DFT results

compound & symmetry & system & theory & Cauchy stress at 1% tensile strain [GPa] & Cauchy stress at 2.5% tensile strain [GPa] & Cauchy stress at 5% tensile strain [GPa] & Cauchy stress at 7.5% tensile strain [GPa] & Cauchy stress at 10% tensile strain [GPa] & Cauchy stress at 12.5% tensile strain [GPa] \\
\hline
Ru & P6_3/mmc, no. 194 & ordered alloy with Li on 1 of 16 Ru sites, neutral Ru15Li cell of symmetry P-6m2, in tension along [0001], other stresses relaxed & RPBE & 4.26 & 10.1 & 18.3 & 23.9 & 26.6 & 27.7 \\